Q: What does BEEF-vdW, on RPBE's structures give for the (001) surface of ScAu2Ga [Amm2] (slab: large)?
A: The H adsorption energy (BEEF-vdW) is -0.15 eV, the S adsorption energy (BEEF-vdW) is -1.06 eV and the ΔE_H* − ΔE_S* from BEEF-vdW is 0.91 eV.